Within DFT (PBE), the InGaO3(0001) surface in R-3 (9.4 Å thick) (remark: doubtful: it includes the strain energy of another functional's geometry) is found to have a γ_surf of 1.1 J/m^2.